First-principles data

WBO3 (R-3c), start: r²SCAN; spin-polarised G0W0@r2SCAN; G0W0 quasiparticle energy of the lowest unoccupied d level measured from E$_C$ (r2SCAN start): 0.00 eV
Cu2NiO3 (Pmmn); r2SCAN+U; atomic volume: 10 Å³/atom
MnGeO4 (P2/c); r2SCAN; MFP below which phonons contribute 50% of κ$_{lat}$ at 300 K (r²SCAN, BTE): 100.0 nm; four-phonon contribution to the total scattering rate of heat-carrying phonons at 300 K (BTE, r2SCAN): 1.8 %
rhombohedral Bi$_2$OCl$_2$F$_2$ (#166); a learned potential, on a structure that the potential relaxed and DFT didn't; mean atomic volume of the structure optimised with a machine-learned potential and not with DFT: 21.22 Å³/atom; ΔE$_f$ with both energy and relaxation from an ML potential instead of DFT: -1.453 eV atom⁻¹; ΔE$_{MLIP}$ vs. competing phases (MLIP-relaxed, not DFT-relaxed): 201 meV atom⁻¹
triclinic Zr$_{11}$VO$_{24}$ (#1); r2SCAN+U; formation energy per atom: -3.7 eV atom⁻¹
orthorhombic La$_3$GaO$_6$ (#36); fully quasi-harmonic phonons in HSE06 (with r2SCAN's k-mesh correction); directionally averaged coefficient of linear thermal expansion at 300 K from HSE06 within the full quasiharmonic approximation: 10.6 ×10⁻⁶ K⁻¹
TaNbMoSi6 (C222, orthorhombic); r2SCAN; crystallographic density D$_x$: 7.05 g/cc; E$_{hull}$ (compound itself excluded from the hull): 25 meV atom⁻¹; E$_{coh}$: 5.78 eV atom⁻¹; total density of states (TDOS) at E$_F$: 0.31 per eV per atom
GeSi2As3 (Cm); r2SCAN+rVV10; modulus of rigidity: 26 GPa; elastic modulus: 64 GPa
CaAgVO4 (Pnma); r2SCAN; incompressibility: 60 GPa
Ag2Mg5Cd3I18 (P321); r2SCAN+rVV10; crystallographic density D$_x$: 5.07 g/cc; E$_{hull}$ (compound itself excluded from the hull): 15 meV atom⁻¹; E$_{coh}$: 2.53 eV atom⁻¹
monoclinic In$_4$Te$_7$Se$_3$ (#10); MPB, on r2SCAN+rVV10 with the gap of HSE06; smallest distance between the centers of two waveguides for 1550 nm light: 876 nm
KCuO2 (Pmmm); HSE06; magnetic moment per atom: 0.0 μB/atom